According to r2SCAN+rVV10, Ca6PdSb2 [P-62m] has a Fermi-level density of states of 0.47 per eV per atom.
According to r²SCAN, orthorhombic HoNi₅Si₃ [Pnma] has a free-carrier plasma frequency of 2.74 eV, an RMS Fermi velocity of 2.94 ×10⁵ m/s, a product of electrical resistivity ρ and carrier mean free path λ of 20.6 ×10⁻¹⁶ Ω m², a ħω_p,min of 1.94 eV, a max. plasma freq. of 3.72 eV and a ρ × λ (best axis) of 11.7 ×10⁻¹⁶ Ω m².
According to r²SCAN, rhombohedral BaLa₂Mg₉ [R-3m] has a mean Ba Bader volume of 32.4 Å³, a mean La Bader volume of 32.5 Å³ and a mean Mg Bader volume of 27.6 Å³.
According to r2SCAN+rVV10 shifted to the HSE06 gap, CsSnBrF2 [Cm] has a n_∞ of 1.80, an ε_∞ of 3.25, a n(589 nm) of 1.85, a birefringence in the long-wavelength limit of 0.160, a Δn at 589 nm of 0.191 and an Abbe number (ν_d) of 24.
According to r²SCAN, monoclinic Ca₈Mg₂Cu [C2/m] has a compression modulus of 22 GPa.
At the r²SCAN level, cubic YPd₃S₄ [Pm-3n] shows an imaginary dielectric function ε_2 (interband only) at 0.5 eV of 23, an imaginary dielectric function ε_2 (interband only) at 0.75 eV of 7.9, an imaginary dielectric function ε_2 (interband only) at 1 eV of 2.4, an imaginary dielectric function ε_2 (interband only) at 1.25 eV of 4.7, an imaginary dielectric function ε_2 (interband only) at 1.5 eV of 6.0 and an imaginary dielectric function ε_2 (interband only) at 2 eV of 15.
According to HSE06, Sr2CaRuO6 [I4/m] has a theoretical band gap of 0.88 eV.
According to r²SCAN, hexagonal Nb₅Si₃B [P6₃/mcm] has an atomic volume of 14.8 Å3/atom.